Crystal; Space group; Case; Method; Density of states within about 0.2 eV of the Fermi energy [states/eV per atom]
WIr5; Amm2; -1.2% biaxial strain in the (100) plane; OFR2; 0.803